hexagonal LiSrPO4 in P63 by HSE => calculated Eg (direct) 6.36 eV, density 3.45 g/cm^3, E_hull (compound itself excluded from the hull) 26 meV atom⁻¹
CuBe2AlSe4 in I-4 by r²SCANh => calculated Eg (direct) 3.00 eV, density 4.58 g/cm^3